First-principles data

[HSE06-D3//r2SCAN+rVV10] acetylacetone (enol) adsorbed on Si(111), with one CH3 on each top Si atom, coverage 0.87 per nm², intact (remark: not checked against measurements): adsorption energy (negative if bound) = -0.41 eV
[ωB97M-V//r2SCAN+rVV10] acetylacetone (enol) adsorbed on bare α-quartz SiO2(0001), closed by siloxane bridges, coverage 0.70 per nm², intact (remark: not checked against measurements): adsorption energy (negative if bound) = -0.56 eV
[RPA+rSE@PBEsol//r2SCAN+rVV10] AlCl3-adsorbed hydroxylated bixbyite Y2O3 (111) surface, 3.1 bridging OH groups/nm², coverage 0.52 per nm², intact (remark: not checked against measurements; counts from the monomer, though the vapour can be largely dimers): adsorption energy (negative if bound) = -3.94 eV
[optB88-vdW//rev-vdW-DF2] adsorbed CH3CH(CH3)OH on Si-terminated C54-TiSi2(111) (remark: the same calculation in rev-vdW-DF2 missed its lab check): adsorption energy E_ads (negative = bound) = -0.62 eV, formation energy relative to CH4(g), H2O(g) and H2(g) = 1.50 eV
[rev-vdW-DF2] Al(Me-amd)(CH3)2 adsorbed on Ru(10-11), Me-amd: N,N'-dimethylacetamidinate (remark: this method missed its lab check; some starts fell apart, so it may be short-lived): adsorption energy E_ads (negative = bound) = -3.11 eV, reaction energy to form it from solid aluminum and gaseous CH4, NH3 and H2 = 1.48 eV
[r2SCAN+rVV10] BF3/Cu2O(111), clean surface, coverage 0.81 per nm², intact (remark: not checked against measurements): adsorption energy (negative if bound) = -1.33 eV
[RPBE//rev-vdW-DF2] SiI2 adsorbed on the Si-terminated (10-11) surface of hexagonal MoSi2 (remark: the same calculation in rev-vdW-DF2 missed its lab check; the surface itself rearranges): adsorption energy E_ads (negative = bound) = -1.64 eV, formation energy relative to HI(g), SiH4(g) and H2(g) = -1.66 eV
[rev-vdW-DF2//r2SCAN+rVV10] Si2H6/MgO(100), clean surface, coverage 0.71 per nm², intact (remark: not checked against measurements): adsorption energy (negative if bound) = -0.39 eV
[RPBE-D3//r2SCAN+rVV10] Ru(EtCp)2 adsorbed on Si0.5Ge0.5(100)-(2×1), with one Cl on each dimer atom, coverage 0.82 per nm², intact (remark: not checked against measurements; the gap nearly closes, so it's sensitive to the cell and method; one random arrangement of the alloy): adsorption energy (negative if bound) = -0.64 eV
[RPBE//rev-vdW-DF2] HCOOH adsorbed on Mo(110) precovered with 10.7 O per nm², 1.12 nm² cell (remark: the same calculation in rev-vdW-DF2 missed its lab check on clean surfaces; the layer rearranges into a lower form than its reference): adsorption energy E_ads (negative = bound) = -0.15 eV, change in E_ads with respect to the pristine surface (positive = less strongly bound) = 0.52 eV
[RPA@PBEsol//r2SCAN+rVV10] GaMe3 adsorbed on hydroxylated α-Al2O3(0001), with 15.3 bridging OH per nm², coverage 0.73 per nm², intact (remark: not checked against measurements): adsorption energy (negative if bound) = -0.89 eV
[RPBE-D3//r2SCAN+rVV10] HfCp(NMe2)3 adsorbed on fluorinated monoclinic HfO2(-111), with 18.3 F per nm², coverage 0.76 per nm², intact (remark: not checked against measurements; the surface is metastable, as it has a lower form; a bond of the surface opens): adsorption energy (negative if bound) = -2.17 eV